Simulation summary

Calculations on La2MgCoZn (P4/mmm) with DFT (r2SCAN) yield a mean Bader charge (La) of 0.96 e, a mean Bader charge (Mg) of -0.39 e, a mean Bader charge (Co) of -1.04 e and a mean Bader charge (Zn) of -0.49 e.
Calculations on VSbO2F6 (P-1) with r²SCAN+rVV10 yield a mean Bader charge (V) of 2.45 e, a mean Bader charge (Sb) of 3.34 e, a mean Bader charge (O) of -0.97 e and a mean Bader charge (F) of -0.64 e.
With DFT (r2SCAN), we obtain for SrCoN (No. 131) a mean Bader charge (Sr) of 1.40 e, a mean Bader charge (Co) of 0.17 e and a mean Bader charge (N) of -1.57 e.
With DFT (r2SCAN), we obtain for SrMg6Ag4 (P-6m2) a mean Bader charge (Sr) of 1.36 e, a mean Bader charge (Mg) of 1.36 e and a mean Bader charge (Ag) of -2.39 e.
With DFT (r2SCAN), we obtain for BaPd₃As₂ (No. 12) a mean Bader charge (Ba) of 1.28 e, a mean Bader charge (Pd) of -0.20 e and a mean Bader charge (As) of -0.34 e.
Calculations on YScPd2Bi2 (Pm) with DFT (r2SCAN) yield a mean Bader charge (Y) of 1.71 e, a mean Bader charge (Sc) of 1.61 e, a mean Bader charge (Pd) of -1.13 e and a mean Bader charge (Bi) of -0.53 e.
With DFT (r2SCAN), we obtain for CaMg3Pt (P21/m) a mean Bader charge (Ca) of 1.35 e, a mean Bader charge (Mg) of 0.70 e and a mean Bader charge (Pt) of -3.44 e.
Calculations on FeNi (C2/m) with DFT (r2SCAN) yield a mean Bader charge (Fe) of 0.29 e and a mean Bader charge (Ni) of -0.29 e.
Calculations on BaAg₂BiSb (No. 129) with r²SCAN+rVV10 yield a mean Bader charge (Ba) of 1.32 e, a mean Bader charge (Ag) of -0.25 e, a mean Bader charge (Bi) of -0.22 e and a mean Bader charge (Sb) of -0.61 e.
Calculations on Y4ZnSe2S (P2/m) with DFT (r2SCAN) yield a mean Bader charge (Y) of 1.69 e, a mean Bader charge (Zn) of -2.02 e, a mean Bader charge (Se) of -1.55 e and a mean Bader charge (S) of -1.66 e.
Calculations on Ni6GeSb (Pmm2) with DFT (r2SCAN) yield a mean Bader charge (Ni) of -0.08 e, a mean Bader charge (Ge) of 0.13 e and a mean Bader charge (Sb) of 0.33 e.
Calculations on CsNa₂LiH₄ (No. 63) with DFT (r2SCAN) yield a mean Bader charge (Cs) of 0.73 e, a mean Bader charge (Na) of 0.84 e, a mean Bader charge (Li) of 0.87 e and a mean Bader charge (H) of -0.82 e.
With DFT (r2SCAN), we obtain for Th₂Au (No. 140) a mean Bader charge (Th) of 0.74 e and a mean Bader charge (Au) of -1.49 e.
With DFT (r2SCAN), we obtain for Ra₂GdSbO₆ (No. 225) a mean Bader charge (Ra) of 1.61 e, a mean Bader charge (Gd) of 2.13 e, a mean Bader charge (Sb) of 3.01 e and a mean Bader charge (O) of -1.40 e.
Calculations on ZrTiInN (No. 164) with DFT (r2SCAN) yield a mean Bader charge (Zr) of 1.42 e, a mean Bader charge (Ti) of 1.43 e, a mean Bader charge (In) of -0.88 e and a mean Bader charge (N) of -1.96 e.
With DFT (r2SCAN), we obtain for SrCaTi₂O₆ (No. 63) a mean Bader charge (Sr) of 1.61 e, a mean Bader charge (Ca) of 1.62 e, a mean Bader charge (Ti) of 2.34 e and a mean Bader charge (O) of -1.32 e.
Calculations on V₆Ru₅Pt (No. 71) with DFT (r2SCAN) yield a mean Bader charge (V) of 1.11 e, a mean Bader charge (Ru) of -1.05 e and a mean Bader charge (Pt) of -1.44 e.
Calculations on Cd2PaPuO8 (Cmmm) with DFT (r2SCAN) yield a mean Bader charge (Cd) of 1.41 e, a mean Bader charge (Pa) of 2.96 e, a mean Bader charge (Pu) of 2.76 e and a mean Bader charge (O) of -1.07 e.
With DFT (r2SCAN), we obtain for PtSn₂ (No. 58) a mean Bader charge (Pt) of -1.19 e and a mean Bader charge (Sn) of 0.60 e.
With DFT (r2SCAN), we obtain for Mg2ScPaN4 (P2/m) a mean Bader charge (Mg) of 1.71 e, a mean Bader charge (Sc) of 1.91 e, a mean Bader charge (Pa) of 2.45 e and a mean Bader charge (N) of -1.94 e.
With r²SCAN+rVV10, we obtain for C₁₆H₁₃BrN₂O₅Pd (No. 2) a mean Bader charge (N) of -1.22 e, a mean Bader charge (H) of 0.07 e, a mean Bader charge (Pd) of 0.64 e, a mean Bader charge (C) of 0.46 e, a mean Bader charge (O) of -1.17 e and a mean Bader charge (Br) of -0.62 e.
Calculations on ScTi3Ga3 (P63/m) with DFT (r2SCAN) yield a mean Bader charge (Sc) of 1.42 e, a mean Bader charge (Ti) of 0.67 e and a mean Bader charge (Ga) of -1.14 e.
With DFT (r2SCAN), we obtain for Mg₇Ga₂ (No. 162) a mean Bader charge (Mg) of 0.55 e and a mean Bader charge (Ga) of -1.93 e.
With r²SCAN+rVV10, we obtain for ordered Na₀.₈Li₀.₂Bi (No. 123) a mean Bader charge (Na) of 0.81 e, a mean Bader charge (Li) of 0.88 e and a mean Bader charge (Bi) of -0.82 e.